{"formula": "orthorhombic La₇Ge₂As₅", "sg": "Cmmm", "xc": "r2SCAN+rVV10", "atomic volume [Å³ per atom]": 29}
{"formula": "monoclinic ScI₃Cl₂", "sg": "C2/m", "xc": "r2SCAN+rVV10", "atomic volume [Å³ per atom]": 39}